DFT results

| Formula | Symmetry | Functional | Result |
|---|---|---|---|
| Ca2 La1 Ni3 Pt6 | R-3m, no. 166 | r2SCAN | quadrupole coupling size (La) 47.7 MHz; highest NQR line (La) 10.2 MHz |
| Ga1 Mg6 Pd2 | Immm, no. 71 | r2SCAN | states at the Fermi level 0.34 per eV per atom |